| formula | functional | remark | solute segregation energy from the preferred site in bulk copper (negative for binding) [eV] |
|---|---|---|---|
| B migration along the Σ5 (310)[001] symmetric tilt grain boundary in fcc Cu | GGA-PBEsol | the same calculation in r2SCAN missed its lab check | -1.72 |